DFT results

ordered Na0.5Li0.5Cl in P4/mmm, tetragonal, ion: Li, by: vacancy, directions: 1 | a learned potential (on structures that it relaxed and DFT didn't) | E_m for Li vacancy migration (ML potential) 0.24 eV